Calculated properties

Compound  Symmetry  Case  Theory  Remark  Result  experimental value
tetragonal Pt4YCa3  No. 139  -  optB88-vdW  -  electronic density of states near the Fermi level (within about 0.4 eV) 0.302 states/eV per atom  -
SnGe5SeTe5  P1  Cu substituting for Sn, 1 in 4  HSE06  doubtful: it includes the strain energy of another functional's geometry  substitution energy 0.47 eV  -
rhombohedral CaLi4Sb2  No. 166  manganese replacing lithium (MnLi) (11-fold site), on 1 of 28 sublattice sites  HSE06  doubtful: the moment doesn't fit the electron count, so bands are partly filled on this k-mesh  computed largest energy gap near the Fermi level 0.977 eV; computed energy separation between the highest filled and lowest empty states 0.000 eV; total spin magnetic moment of the cell 4.75 μB; highest spin moment of any atom 4.402 μB  -
SnCoGe  F-43m  (110) surface, 6.2 Å film  HSEsol  doubtful: it includes the strain energy of another functional's geometry  surface formation energy 1.25 J m-2  -
orthorhombic ZnBeS2  No. 33  (100) surface, 12.4 Å thick  LDA  -  electron affinity (EA) 3.39 eV  -
monoclinic Ba2SiS4 (barium thiosilicate)  No. 11  neutral missing barium atom (VBa) (8-fold site), supercell size: 28 atoms  r²SCAN  -  highest spin moment of any atom 0.192 μB  -
rhombohedral PbMgF6  No. 148  -  DD-RSH-CAM  -  computed energy separation between the highest filled and lowest empty states 9.314 eV  -
CsGaSe2  C2/c  (001) surface, 11.3 Å film  r²SCAN  -  surface formation energy 0.35 J m-2  -
TlCuTiTe3  P21/m  -  HSE06  -  computed min. direct gap 0.627 eV  -
rhombohedral Ti3Ta4C7  No. 160  hafnium replacing titanium (HfTi) (site 2 of 3), with 16.7% hafnium  r2SCAN+SOC  -  electronic density of states near the Fermi level (within about 0.4 eV) 0.273 states/eV per atom  -
triclinic Ag2BaGeSeTe3  No. 1  neutral missing silver atom (VAg) (site 1 of 2), supercell size: 32 atoms  LDA  -  computed energy separation between the highest filled and lowest empty states 0.000 eV  -
Bi3InSb2Te9  Cm  -  SevenNet-0+D3(BJ) (machine-learned potential)  -  enthalpy of formation -0.23 eV/atom  -
tetragonal InIr2W  No. 123  (110) surface, 12.1 Å thick  r2SCAN+SOC  -  electronic density of states near the Fermi level (within about 0.2 eV) 0.521 states/eV per atom  -
tetragonal Sc5CSe4  No. 87  chlorine replacing selenium (ClSe), on 1 of 12 sublattice sites  HSE06  -  electronic density of states near the Fermi level (within about 0.4 eV) 0.393 states/eV per atom  -
CdZnO2  Pna21  (100) surface, 8.8 Å film  r2SCAN+rVV10  -  electron affinity (EA) 4.86 eV  -
monoclinic AlMnB  No. 12  (010) surface, 4.4 Å thick  LDA  doubtful: it includes the strain energy of another functional's geometry  surface formation energy 2.89 J m-2  -
orthorhombic B3PN2  No. 63  -  vdW-DF  -  electron effective mass 0.60 mₑ  -
monoclinic GaIn3Te2Se2  No. 6  neutral missing indium atom (VIn) (next to 1 Ga, 1 Se and 2 Te), 32-atom supercell, referenced to the pure elements  r2SCAN+D3(BJ)-ATM  -  defect formation energy 2.36 eV  -
tetragonal Mo4Ta  No. 139  -  HSEsol  -  electronic density of states near the Fermi level (within about 0.4 eV) 0.346 states/eV per atom  -
trigonal ZnCu8La3  No. 156  neutral zinc-on-copper antisite (ZnCu) (next to 6 Cu, 5 La and 1 Zn), supercell size: 36 atoms  r²SCAN  -  average outward displacement of the defect's nearest neighbors 0.025 Å; maximum host-atom displacement 0.109 Å  -
orthorhombic NiPdCo4  No. 38  (010) surface, 6.4 Å thick  PBEsol  -  magnetic moment per atom 1.37 μB per atom  -
orthorhombic Sn5In7  No. 25  cadmium replacing tin (CdSn) (next to 6 In and 6 Sn), on 1 of 15 sublattice sites  PBEsol  -  mean distance between the dopant and its 12 nearest neighbours 3.297 Å; ΔV_atom/V_atom -0.357 %  -
tetragonal Al5CoTa  No. 123  copper replacing cobalt (CuCo), on 1 of 4 sublattice sites  LDA  doubtful: it includes the strain energy of another functional's geometry  substitution energy 1.52 eV  -
geikielite (MgTiO3)  R-3  -  LDA+U  -  computed largest energy gap near the Fermi level 3.858 eV; computed energy separation between the highest filled and lowest empty states 3.858 eV  band gap = 3.7 eV (geikielite)